With r2SCAN ΔSCF on r2SCAN+rVV10 geometries, we obtain for an F atom (bonded to Mo; accepting 2 H bonds from N) of intact adsorbed MoF6 on β-Si3N4(0001) surface with 6.0 OH and 6.0 NH groups per nm² (θ = 0.67 nm⁻²) (remark: not checked against measurements; the surface is metastable, as it has a lower form; a bond of the surface opens) a F 1s binding-energy shift excluding final-state relaxation, relative to F bound to Mo in gaseous MoF6 of -2.27 eV.
With r2SCAN ΔSCF on r2SCAN+rVV10 geometries, we obtain for an F atom (bonded to 3 La of the surface; F-surface La 2.51 to 2.62 Å; one of 2 alike) of reacted hexafluorobutadiene (split into 3 × F (on La) and C4F3 (on La and O)) on clean hexagonal La2O3(0001) (θ = 0.83 nm⁻²) (remark: not checked against measurements; other products may be lower) an initial-state part of the F 1s shift (relative to F bonded to C in gaseous C4F6, a weighted mean over 6 such atoms) of -4.03 eV.
With r2SCAN ΔSCF on r2SCAN+rVV10 geometries, we obtain for an F atom (in F3S; bonded to S; F-S 1.56 Å; one of 2 alike) of reacted SF6 (split into F3S (on N), F (on N) and 2 × F (on Ga)) on pristine GaN (10-10) facet (θ = 1.01 nm⁻²) (remark: not checked against measurements; other products may be lower) a F 1s binding-energy shift excluding final-state relaxation, relative to F bound to S in gaseous SF6 of -0.27 eV.
With r2SCAN ΔSCF on r2SCAN+rVV10 geometries, we obtain for an F atom (in a molecule with no bond to the surface; bonded to Cl) of intact adsorbed ClF3 on a-InGaZnO4 (6.9 OH/nm²) (θ = 0.86 nm⁻²) (remark: not checked against measurements; one small patch, and a learned potential made the glass; the surface is metastable, as it has a lower form; at best metastable, as a reacted form is lower) an initial-state part of the F 1s shift (relative to F bonded to Cl in gaseous ClF3, 1.71 Å from its heavy neighbour) of -0.54 eV.